Computed values

[DFT-r2SCAN] A15 Zr3Sn: bulk modulus = 106 GPa
[DFT-PBEsol] CsCl-type ScPt: bulk modulus = 152 GPa